Computed values

[DFT-PBEsol] BiO4V (I41/a, No. 88), on the lattice of YVO4: average nearest-neighbour interatomic distance = 1.817 Å, mean distance d_avg of the 8 nearest atoms from the Bi site = 2.363 Å
[HISS+SOC] Cd2Hg4S3Se3 (P1, No. 1): calculated smallest valence-to-conduction band gap at the same k-point = 1.031 eV
[r²SCAN+D3(BJ)] At4Cd4Cl3F (I-42m, No. 121): calculated VBM–CBM gap = 0.8 eV
[PET-OMat-S (machine-learned potential)] ordered Mg0.4Cd0.4Hg0.2Te (R3m, No. 160), -3.6% biaxial strain in the (0001) plane: cell volume per atom = 34 Å3/atom
[DFT (r2SCAN)] ordered AgAlSeTe0.5S0.5 (P1, No. 1), at 6 GPa (remark: without LO-TO splitting): highest phonon wavenumber at q = 0 (without LO–TO splitting) = 461 cm⁻¹
[BEEF-vdW] NbGa (Cmcm): calculated VBM–CBM gap = 0.0 eV
[hybrid DFT (HSE06)] Ba2SSe2 (Cmc21, No. 36) (remark: doubtful: it includes the strain energy of another functional's geometry): mixing energy relative to Ba2Se3 and Ba2S3 in the Cmc21 structure = -23.05 meV per atom
[hybrid DFT (HSE06)] ordered Cs0.5Rb0.25K0.25H (P4/mmm, No. 123): transverse acoustic velocity vT in polycrystalline form = 1.696 km/s, Debye temperature from elastic constants = 180.6 K
[DFT (LDA)] CaAuP (P63/mmc): ΔHf = -1.0 eV/atom
[DFT (r2SCAN)] Ga4AlSb3As2 (Imm2): cell volume per atom = 26 Å3/atom
[PET-OMat-S (machine-learned potential)] AgRh2Sc (P4/mmm, No. 123) (remark: without LO-TO splitting): highest phonon wavenumber at q = 0 (without LO–TO splitting) = 218 cm⁻¹
[DFT (r2SCAN)] Mo4TaW (Cmmm, No. 65): electron-phonon resistivity at 300 K = 6 micro-ohm cm